First-principles data

Task: estimate the rev-vdW-DF2//r2SCAN+rVV10 result for tricarbonyl(cycloheptatriene)molybdenum adsorbed on a full inhibitor layer of acetylacetone (enol) (bound by Hacac → C5H7O2* + ½ H2; 2.7 per nm²), less one molecule per cell, on bare W(110) (1.48 nm² cell) (remark: not checked against measurements).
Answer: molecular adsorption energy (negative if bound) -3.54 eV

Task: estimate the rev-vdW-DF2 result for CH2CNHC/Rh(111).
Answer: closest C(ads)–Rh(surf) contact 1.93 Å, closest N(ads)–Rh(surf) contact 2.29 Å, internal C-N bond length of the adsorbate 1.42 Å, internal N-H bond length of the adsorbate 1.03 Å, adsorbate C–C bond length 1.44 Å and maximum C–H bond distance in the adsorbate 1.10 Å

Task: estimate the ωB97M-V without VV10//ωB97X-D3(BJ) result for gaseous MoO2(Me-amd)2 (name: bis(N,N'-dimethylacetamidinato)dioxomolybdenum).
Answer: permanent dipole moment 6.24 D

Q: What does HSE06 on r2SCAN geometries give for an O atom (bonded to 1 In, 1 Ga and 1 Zn; 3.23 Å from the defect) at an O vacancy (charge +2; the missing O was bonded to 3 In; nearest metals In at 2.1 Å, In at 2.2 Å, In at 2.2 Å, Zn at 3.0 Å and In at 3.2 Å) in a-InGaZnO4 (remark: such values missed their lab check; a learned potential made the glass)?
A: The ¹⁷O quadrupole coupling constant (C_Q) is 5.20 MHz.

Task: estimate the ωB97M-V//ωB97X-D3(BJ) result for the gas-phase reaction HN(CH3)2 + Si(OH)(OSiH3)3 → H2O + Si(OSiH3)3(N(CH3)2) (second reactant: a molecular model of a lone silanol; surface modeled: silica).
Answer: Eckart tunneling coefficient of the highest-lying transition state at 100 °C 1, Eckart tunneling coefficient of the highest-lying transition state at 200 °C 1, Eckart tunneling coefficient of the highest-lying transition state at 300 °C 1 and Eckart tunneling coefficient of the highest-lying transition state at 400 °C 1

Q: What does rev-vdW-DF2 give for the dissociation of adsorbed CH2N into adsorbed CH2 and adsorbed N on the N-terminated (10-11) surface of ε-TaN (remark: not checked against measurements)?
A: The reaction energy with each species adsorbed separately is -0.35 eV.

Task: estimate the ωB97M-V/SMD//B3LYP-D4 with 12 explicit outer waters and a learned potential's vibrations result for the aqueous conversion of [WO3(C6H4O2)(H2O)]²⁻ (octahedral, singlet, ligand bound by 2 phenolic O) to [WO3(C6H4O2)]²⁻ (trigonal bipyramidal, singlet, ligand bound by 2 phenolic O) (balanced by liquid water; ligand, in any protonation state: catecholate) (remark: not checked against measurements; unsure by about 10 kJ/mol).
Answer: Gibbs energy change under standard-state conditions at 25 °C 7.0 kJ mol⁻¹

Task: estimate the r²SCAN result for the Ti_Hf–H_i complex in baddeleyite-type HfO2 (charge-state-specific ground-state geometry) (remark: the pair may not be bound; the supercell may bias an open shell's anisotropy; not checked against measurements).
Answer: lowest diagonal component of the elastic dipole tensor in its principal axes, for charge state -2 and a Fermi level at the valence band edge (positive if it swells the crystal) -4.3 eV, P2 (principal elastic dipole components ordered P1 ≤ P2 ≤ P3, positive = expansive), q = -2, EF = E_VBM 1.1 eV and largest principal elastic dipole component, q = -2, Fermi level referenced to and set at the VBM (positive sign for lattice dilation) 10.3 eV

Q: What does r²SCAN give for (Al, Nb):Hf0.5Zr0.5O2, antipolar orthorhombic Pbca, Al/(all cations) = 12.5%, Nb/(all cations) = 12.5% (zero pressure, one Hf12Zr12Al4Nb4O64 SQS) (remark: not checked against measurements)?
A: The shortest edge length of the pseudo-cubic unit cell is 4.960 Å, the second-longest pseudocubic lattice parameter is 5.037 Å and the pseudocubic long-axis length is 5.185 Å.

Q: What does HSE06 on r2SCAN geometries give for Si3Ge in the P-4m2 structure with 2.08% substitution of Si by P (dopant density 7.5×10²⁰ cm⁻³) (ordered alloy, periodic array of neutral dopants, site beside 4 Si, at the undoped r2SCAN lattice, site symmetry -42m, no spin-orbit coupling) (remark: this method missed its lab check; another form is close in energy, and other methods may prefer it; the sampled k-points may miss some valleys)?
A: The optical effective mass of the undoped host with the same number of electrons added in a jellium background is 0.428 m0 and the bare plasma energy of the jellium-doped host at the same electron density is 1.56 eV.

Q: What does transition-state theory on HSE06-D3(BJ)//r2SCAN+rVV10 give for the reaction NH2* + EtSH → SEt* + NH3 (EtSH = ethanethiol) on NH2/NH-terminated amorphous Si3N4 (4.3 NH2/nm², 4.3 NH/nm²) (lateral cell area 1.16 nm², under 10 Pa of gas) (remark: not checked against measurements; its edge-sharing tetrahedra may be unusually reactive; one patch of a glass that a learned potential made; the slab has a lower form)?
A: The EA (Arrhenius) for volatile product desorption at 250 °C is 0.43 eV and the log10 k_des (k_des in s⁻¹) for the gaseous product at 250 °C is 10.7.

Task: estimate the HISS result for an O vacancy with added NH near the a-Al2O3/a-InGaZnO4 interface (6.4 Å into the a-InGaZnO4 from interface 1) (remark: one site in one model; a metastable level in HSE06; the glass itself may hold the carrier; the passivant doesn't stay bonded at the defect; includes a wider rearrangement of the stack; the same calculation in HSE06 missed its lab check).
Answer: thermodynamic charge-state transition energy (+4/+3) measured from the valence band top of amorphous InGaZnO4 2.80 eV and thermodynamic charge-state transition energy (+3/+2) measured from the valence band top of amorphous InGaZnO4 3.20 eV

Q: What does harmonic transition-state theory on RPBE//rev-vdW-DF2 give for the surface reaction CH2OH* → CHOH* + H* on the Al-terminated γ-TiAl(110) surface?
A: The log₁₀ of the forward rate constant kf (s⁻¹) at 200 °C is 2.1, the log₁₀ of the forward rate constant kf (s⁻¹) at 300 °C is 4.0, the log₁₀ of the forward rate constant kf (s⁻¹) at 400 °C is 5.3 and the log10 of the reverse rate constant in s⁻¹ at 300 °C, per site at unit coverages is 5.3.

Q: What does CCSD(T)//ωB97X-D3(BJ) give for dissociative ionization of gaseous Zr(SH) to Zr + SH⁺ + 2 e⁻ by electron impact (remark: not checked against measurements; a ground state's spin is unsure; an atom's spin-orbit lowering may be too small; the neutral has a lower form)?
A: The thermochemical threshold Eth(0 K) is 13.65 eV.

Task: estimate the LAK on r2SCAN geometries result for a Zn atom (neighbours O at 1.94, 1.97, 1.98 and 2.07 Å; nearest metal Zn at 2.77 Å; 4.98 Å from the defect) at an O vacancy (charge +1; the missing O was bonded to 1 Ga and 2 Zn; nearest metals Ga at 1.9 Å, Zn at 2.1 Å, Zn at 2.5 Å, Zn at 3.2 Å and Ga at 3.3 Å) in In-Ga-Zn oxide (amorphous, 1:1:2 metal atomic ratio) (remark: not checked against measurements; a learned potential made the glass; the isotropic part lacks core polarization; this form is never the stable one in HSE06).
Answer: ⁶⁷Zn isotropic hf coupling 8.0 MHz, principal ⁶⁷Zn hyperfine coupling constant of smallest magnitude 6.9 MHz, principal ⁶⁷Zn HFCC (middle in magnitude) 7.8 MHz and ⁶⁷Zn hyperfine principal value (largest in magnitude) 9.4 MHz

Q: What does r2SCAN+rVV10 give for a (001) superlattice composed of the perovskites SrTiO3 and SrZrO3 (1 and 1 cation planes in turn, stress-free, space group Pc, pseudocubic axes a ≤ b) (remark: not checked against measurements; omits the quantum motion that keeps real SrTiO3 non-polar)?
A: The polar displacement parallel to a averaged over titanium sites is 0.111 Å, the average polar displacement of Ti along b is 0.111 Å and the average Ti polar off-centering along c is 0.009 Å.